DFT results

CuPb2As3 [Cc, No. 9], +3% biaxial strain in the (010) plane
functional: PET-MAD-S 1.6 (machine-learned potential)
energy difference ΔE with respect to the unstrained lattice: 12.77 meV per atom
avg. in-plane stress (+ = tension): 2.412 GPa

MgZn2N2 [P-3m1, No. 164], -1% biaxial strain in the (0001) plane
functional: PBEsol+D3
energy difference ΔE with respect to the unstrained lattice: 2.139 meV per atom
avg. in-plane stress (+ = tension): -3.076 GPa

Na2LiRhH6 [P-3m1, No. 164], -1.6% biaxial strain in the (0001) plane
functional: r²SCAN
energy difference ΔE with respect to the unstrained lattice: 1.241 meV per atom
avg. in-plane stress (+ = tension): -1.115 GPa

In2GaP3 [P3m1, No. 156], -2.25% biaxial strain in the (0001) plane, other dimensions held
functional: PET-OMat-S (machine-learned potential)
energy difference ΔE with respect to the unstrained lattice: 12.45 meV per atom
avg. in-plane stress (+ = tension): -3.785 GPa

wurtzite-derived Zn3MoN4, -3% biaxial strain in the (001) plane
functional: PET-OMat-S (machine-learned potential)
energy difference ΔE with respect to the unstrained lattice: 18.70 meV per atom
avg. in-plane stress (+ = tension): -8.172 GPa

GeSi9C2 [Pmm2, No. 25], +1.6% uniaxial strain along [100]
functional: GFN1-xTB (tight binding)
energy difference ΔE with respect to the unstrained lattice: 2.254 meV per atom
uniaxial tensile stress (negative in compression): 2.531 GPa

delafossite CuAlO2 [R-3m, No. 166], +2% biaxial strain in the (10-10) plane
functional: PBEsol
energy difference ΔE with respect to the unstrained lattice: 11.00 meV per atom
avg. in-plane stress (+ = tension): 8.845 GPa

CdHg4SeTe4 [R3m, No. 160], +3% biaxial strain in the (11-20) plane
functional: LDA
energy difference ΔE with respect to the unstrained lattice: 13.44 meV per atom
avg. in-plane stress (+ = tension): 2.210 GPa

Ga5PAs4 [I-4m2, No. 119], -0.8% biaxial strain in the (001) plane
functional: PBEsol
energy difference ΔE with respect to the unstrained lattice: 1.074 meV per atom
avg. in-plane stress (+ = tension): -0.983 GPa

InGa4P2As3 [R3m, No. 160], -1.2% biaxial strain in the (0001) plane
functional: r²SCAN+rVV10+SOC
energy difference ΔE with respect to the unstrained lattice: 3.578 meV per atom
avg. in-plane stress (+ = tension): -2.156 GPa

CdZnSSe [P3m1, No. 156], -1.6% biaxial strain in the (0001) plane
functional: LDA
energy difference ΔE with respect to the unstrained lattice: 4.699 meV per atom
avg. in-plane stress (+ = tension): -1.990 GPa

W4Mo [Fmmm], +2.4% uniaxial strain along [010]
functional: EAM (force field)
energy difference ΔE with respect to the unstrained lattice: 10.86 meV per atom
uniaxial tensile stress (negative in compression): 9.175 GPa

cubic CsCaBr3, +0.5% uniaxial strain along [001]
functional: PBEsol
energy difference ΔE with respect to the unstrained lattice: 0.100 meV per atom
uniaxial tensile stress (negative in compression): 0.232 GPa

SiC [Imm2, No. 44], +3% biaxial strain in the (001) plane, other dimensions held
functional: LDA
energy difference ΔE with respect to the unstrained lattice: 32.53 meV per atom
avg. in-plane stress (+ = tension): 14.58 GPa

Cu2Ga3 [P-3m1, No. 164], +2.25% uniaxial strain along [0001]
functional: PET-OMAD-S (machine-learned potential)
energy difference ΔE with respect to the unstrained lattice: 2.046 meV per atom
uniaxial tensile stress (negative in compression): 1.937 GPa

Y3GaSe2 [Immm, No. 71], +2% biaxial strain in the (001) plane, other dimensions held
functional: PET-OMAD-S (machine-learned potential)
energy difference ΔE with respect to the unstrained lattice: 8.926 meV per atom
avg. in-plane stress (+ = tension): 2.928 GPa

CaAgZnSi2 [I-4m2, No. 119], +3% biaxial strain in the (001) plane
functional: OFR2
remark: doubtful
energy difference ΔE with respect to the unstrained lattice: 13.54 meV per atom

HgF2 [Pnma, No. 62], +3% uniaxial strain along [100], other dimensions held
functional: r²SCAN
energy difference ΔE with respect to the unstrained lattice: 4.768 meV per atom
uniaxial tensile stress (negative in compression): 3.807 GPa

SiSn [P63mc, No. 186], -0.5% biaxial strain in the (0001) plane
functional: r²SCAN
energy difference ΔE with respect to the unstrained lattice: 0.657 meV per atom
avg. in-plane stress (+ = tension): -0.781 GPa

CaZrPbO5 [P-1, No. 2], +2.4% uniaxial strain along [100]
functional: PET-OMAD-S (machine-learned potential)
energy difference ΔE with respect to the unstrained lattice: 3.379 meV per atom
uniaxial tensile stress (negative in compression): 3.215 GPa

GaAl3P2Sb2 [P-4m2, No. 115], +2% uniaxial strain along [001]
functional: r²SCAN
energy difference ΔE with respect to the unstrained lattice: 2.206 meV per atom
uniaxial tensile stress (negative in compression): 1.472 GPa

TiMo7 [P4/mmm], -1% biaxial strain in the (001) plane
functional: EAM (force field)
energy difference ΔE with respect to the unstrained lattice: 4.314 meV per atom
avg. in-plane stress (+ = tension): -4.404 GPa

CsCl-type MnPd, +2% biaxial strain in the (110) plane
functional: HISS
remark: not the ground state; doubtful
energy difference ΔE with respect to the unstrained lattice: 2.064 meV per atom

α-cristobalite SiO2, +2% biaxial strain in the (100) plane, other dimensions held
functional: PET-OMat-S (machine-learned potential)
remark: doubtful
energy difference ΔE with respect to the unstrained lattice: -1.446 meV per atom
avg. in-plane stress (+ = tension): 0.813 GPa

β-Ga2O3, +2.4% biaxial strain in the (100) plane
functional: GFN1-xTB (tight binding)
energy difference ΔE with respect to the unstrained lattice: 4.465 meV per atom
avg. in-plane stress (+ = tension): 2.360 GPa

Ba2SnPbO6 [C2/m, No. 12], +1% uniaxial strain along [100]
functional: PBEsol+D3(BJ)
energy difference ΔE with respect to the unstrained lattice: 0.805 meV per atom
uniaxial tensile stress (negative in compression): 1.697 GPa

Be2Hg2STe3 [Pmm2, No. 25], -3% biaxial strain in the (001) plane
functional: PET-OMAD-S+D3(BJ) (machine-learned potential)
energy difference ΔE with respect to the unstrained lattice: 9.156 meV per atom
avg. in-plane stress (+ = tension): -2.034 GPa

Si5C3 [R3m, No. 160], +2% uniaxial strain along [0001], other dimensions held
functional: non-SCC DFTB (tight binding)
remark: doubtful: it relaxed to a cell whose proportions differ from the given one's by over 8%
energy difference ΔE with respect to the unstrained lattice: 7.001 meV per atom
uniaxial tensile stress (negative in compression): 7.329 GPa

LiInTe2 [P-3m1, No. 164], -1.5% uniaxial strain along [11-20]
functional: MS1
energy difference ΔE with respect to the unstrained lattice: 1.127 meV per atom
uniaxial tensile stress (negative in compression): -0.865 GPa

SrLa2S2F4 [I4/mmm, No. 139], -1% biaxial strain in the (001) plane
functional: AM05
energy difference ΔE with respect to the unstrained lattice: 1.935 meV per atom
avg. in-plane stress (+ = tension): -1.553 GPa

Ga4PAsSb2 [Pmm2], +1.5% uniaxial strain along [010]
functional: r²SCAN
energy difference ΔE with respect to the unstrained lattice: 1.827 meV per atom
uniaxial tensile stress (negative in compression): 1.552 GPa

ZrTiTe4 [P2/m, No. 10], -3% uniaxial strain along [001]
functional: rVV10
energy difference ΔE with respect to the unstrained lattice: 5.853 meV per atom
uniaxial tensile stress (negative in compression): -2.082 GPa